Computed values

formula & space group & case & functional & result \\
\hline
orthorhombic Sc$_{11}$Pt$_4$Au$_9$ & Cmmm & - & r2SCAN & main component V$_{zz}$ of the EFG tensor at Pt 20.7 ×10²¹ V/m²; quadrupole asymmetry parameter for platinum 0.15 \\
rhombohedral LaAuAl$_4$Si$_2$ & R$\bar{3}$m & 197Au Mössbauer spectrum & r2SCAN & Au Mössbauer ΔE$_Q$ 0.68 mm/s; main component V$_{zz}$ of the EFG tensor at Au 6.38 ×10²¹ V/m²; quadrupole asymmetry parameter for gold 0.00 \\